crystal	space group	theory	magnetic moment [Bohr magnetons per atom]
trigonal WZr₂N₄	P-3c1	r²SCAN	0.00